First-principles data

ScGa3Al4N8 [P3m1] was studied in DFT (PBEsol), where its ε_s equals 10.1.

Within DFT (PBEsol), Sn6SiO8 [F-43m] is found to have an ε_s of 14.2.

Within DFT (PBEsol), FrRb2Ag3As2 [No. 166] (remark: doubtful) is found to have an ε_s of 12.8.

Al2GeTe [No. 122] (under +1.5% shear between [100] and [001]) was studied in DFT (r2SCAN), where its ε_s equals 12.4.

NaLiZrSe3 [No. 12] was studied in DFT (PBEsol) (remark: doubtful), where its ε_s equals 29.0.

Within DFT (r2SCAN), ZnSiPSb [No. 9] (-0.75% equibiaxial strain in (001)) (remark: doubtful) is found to have an ε_s of 13.6.

Within DFT (PBEsol), Ca2PbSnO6 [No. 14] is found to have an ε_s of 31.4.

Within DFT (r2SCAN), LuNbS4 [No. 88] (remark: doubtful) is found to have an ε_s of 24.0.

Sc3Al2GaN6 [No. 156] was studied in DFT (PBEsol), where its ε_s equals 12.2.

As measured, Ba2ScNbO6 (phase not stated) has a static permittivity of 35.7 (ceramic, microwave). Within r2SCAN+D3(BJ)-ATM, double perovskite Ba2ScNbO6 [No. 225] is found to have an ε_s of 44.6.

Within DFT (PBEsol), SnGe4O9 [No. 5] is found to have an ε_s of 21.2.

Within DFT (r2SCAN), SrSb2SnO6 [No. 146] (remark: doubtful) is found to have an ε_s of 7.1.